{"compound": "ordinary Al–O bond in the vicinity of the interface of amorphous HfO2 on amorphous Al2O3", "system": "0.3 Å into the amorphous Al2O3 from interface 2, total charge 0, reaction: among the atoms of Al-O + H2, a step that breaks H-H and forms Hf-H, Hf-H and O-H", "method": "DFT-HSE06", "remark": "one path at one site in one model; a more direct path may be much lower; not checked against measurements", "E_TS − E(site⁰) − E(H2, gas) [eV]": 2.02}
{"compound": "substitutional N at the O site in a-InGaZnO with In:Ga:Zn = 5:1:6", "system": "nearest neighbors of the original O atom: Zn (1.97 Å), In (2.05 Å), In (2.12 Å), Zn (2.33 Å)", "method": "HSE06 (relaxed in HSE06)", "remark": "a learned potential made the glass; not checked against measurements, and a related check on crystals missed; one site in one model", "effective correlation energy U [eV]": -0.10}
{"compound": "m-HfO2", "system": "H_i–Sr_Hf pair, μ_tot(q = +1) = 0 μB, μ_tot(q = 0) = 1 μB", "method": "DFT-r2SCAN", "remark": "one charge is never the lowest (negative U); the host also self-traps holes; such energies were too low in their lab check", "E_opt (vertical), hole photoionization to the valence band from charge +1 [eV]": 3.94}
{"compound": "the aqueous cleavage of the Si-Sb bond of SiH2(OH)-SbH2 (a cluster model of antimony-doped silicon) by OH⁻", "system": "3 further explicit waters, etchant at 1 mol/L, an alternative to the lowest path found, direct path with no adduct", "method": "LC-ωPBE-D3(BJ)/SMD//B3LYP-D4", "remark": "this method missed its lab check", "maximum Gibbs energy rise from the reactants or any minimum to a later transition state at 25 °C [kJ/mol]": 63.5}
{"compound": "InGaZnO4 (amorphous)", "system": "reaction Zn-O + HF → Zn-F + H-O of one molecule with one Zn-O bond, at one 1.99 Å bond picked for a low product, with the attacked Zn bonded to 4 O, and the leaving O to 1 Ga, 1 Zn and 1 In at angles of 100° and 116° to the bond", "method": "r2SCAN+rVV10", "remark": "this method missed its lab check on reaction energies; a learned potential made the glass; other bonds change too; the search is unsure in glasses with a metal; the molecule falls apart with no barrier; includes a lasting rearrangement of the glass", "energy of reaction from the separated gas molecule and glass, negative when energetically favored [eV]": -1.39}
{"compound": "amorphous SiO2 with one OH group per six Si atoms (Si36O75H6 model)", "system": "reaction Si-O + NH3 → Si-NH2 + H-O of one molecule with one Si-O bond, at one 1.62 Å bond picked for a low product, with the attacked Si bonded to 4 O, and the leaving O to 2 Si at an angle of 152° to the bond, with the molecule beside it, before it reacts", "method": "r2SCAN+rVV10", "remark": "the glass is a bond-switching model", "partial charge of the attacked silicon from Bader analysis [e]": 3.27, "atoms-in-molecules (AIM) net charge of the leaving oxygen [e]": -1.64, "Bader charge of the molecule-derived N [e]": -1.20, "Bader charge on the transferred H atom [e]": 0.44}
{"compound": "(Y, Nb)-codoped t-HfO2 (P42/nmc) with dopants on 6.25% and 6.25% of cation sites, respectively", "system": "in-plane cell vectors of the polar phase's (001) plane scaled by 0% biaxial strain, own orientation of lowest energy, one special quasi-random Hf28Y2Nb2O64 cell", "method": "DFT-r2SCAN", "remark": "not checked against measurements; the tetragonal cell is distorted, and is tetragonal only on average", "mean electronic dielectric constant": 4.73}
{"compound": "α-Al2O3", "space_group": "R-3c", "system": "H_i–C_O pair, charge 0, spin 1/2, about C1 symmetry, nucleus: O with 4 Al at 1.87 to 1.99 Å, 2.7 Å from the atom with the most spin", "method": "r2SCAN on HSE06 geometries", "¹⁷O quadrupole coupling constant [MHz]": 2.18, "N↑ − N↓ in the atom's Voronoi cell [electrons]": 0.039}
{"compound": "amorphous In-Ga-Zn oxide (In:Ga:Zn = 1:3:2)", "system": "Ga atom (bonded to 4 O; 3.74 Å from the defect) at an O vacancy holding one H (charge +1; as H on metal; the missing O was bonded to 2 Ga and 1 Zn; nearest metals Ga at 2.0 Å, Ga at 2.0 Å, Zn at 2.9 Å, Ga at 3.2 Å and Ga at 3.3 Å)", "method": "LAK on r2SCAN geometries", "remark": "such values missed their lab check; a learned potential made the glass", "⁷¹Ga quadrupole coupling constant (C_Q) [MHz]": -8.0}
{"compound": "Rh(C2H4) adsorbed on Al/Rh-terminated RhAl(110)", "method": "rev-vdW-DF2", "remark": "this method missed its lab check", "formation energy E_f with respect to solid rhodium and gaseous CH4 and H2 [eV]": 2.00}
{"compound": "reaction Cu(hfac)(vtms)* → Cu(CF3C(O)CC(CF3)O)(vtms)* + H* on Al-terminated θ-CuAl2(001) precovered with 15.9 Al per nm²", "system": "1.83 nm² cell, hfac: hexafluoroacetylacetonate, vtms: vinyltrimethylsilane, SiC5H12", "method": "harmonic transition-state theory on optB88-vdW//rev-vdW-DF2", "remark": "the same calculation in rev-vdW-DF2 missed its lab check on clean surfaces' barriers; the barrier may be far too high, as the path may not begin at the reactant's lowest pose; may be too fast, as any rise to the separated fragments isn't counted", "log10 of the reactive sticking coefficient at 300 °C": 0.0}
{"compound": "H3O⁺-assisted cleavage of the Si–N bond by HF in water for the Si(NH2)3-NHSi(CH3)3 cluster model of SiCN", "system": "1 M pre-complexed etchant, +3 explicit H2O, associative route", "method": "r2SCAN-D4/SMD//B3LYP-D4", "remark": "this method missed its lab check", "Gibbs energy ΔG at 25 °C of the third intermediate (an adduct) referenced to infinitely separated reactants [kJ/mol]": -159.4, "Gibbs free energy of the fourth transition state (H transfer) relative to the separated reactants at 25 °C [kJ/mol]": -142.3, "Gibbs free energy of the fourth intermediate (adduct) relative to the separated reactants at 25 °C [kJ/mol]": -139.1, "ΔG(TS5) vs. separated reactants (H transfer, 25 °C) [kJ/mol]": -127.7, "Gibbs free energy of the fifth intermediate (adduct) relative to the separated reactants at 25 °C [kJ/mol]": -144.4, "ΔG(TS6, Si–N cleavage) vs. separated reactants at 25 °C [kJ/mol]": -112.6}